Simulation summary

| Crystal | Case | Theory | Remark | Hf 4f7/2 relative binding energy (substrate line set to zero) [eV] |
|---|---|---|---|---|
| hydroxylated m-HfO<sub>2</sub>(-111) with terminal and bridging OH coverages of 2.3 and 2.3 nm⁻² | surface Hf atom (bonded to 6 O, and to N of the adsorbate; 1.5 Å below the adsorbate-free surface's top heavy atom) beside the adsorbed product of the step O-H* + Ta(NMe2)5 → O-Ta(NMe2)4* + HNMe2, surface concentration Γ = 0.76 nm⁻² | HSE06 ΔSCF on r²SCAN+rVV10 geometries | its lab check passed, but had no case like this; the product may have lower forms; less sure for a transition metal in a compound | 0.03 |